DFT results

With r²SCAN+rVV10, we obtain for a surface O atom (bonded to 4 La; 3.4 Å below the adsorbate-free surface's top heavy atom) beside reacted SiCl4 (split into Cl3Si (on O) and Cl (on La)) on hydroxylated (0001) surface of hexagonal La2O3 with 10.0 OH groups per nm² (adsorbate coverage of 0.83 per nm²) (remark: one of several forms of this termination; the surface is metastable, as it has a lower form; other products may be lower) a length of the shortest oxygen–lanthanum bond of 2.52 Å and a max. O-La bond distance of 2.77 Å.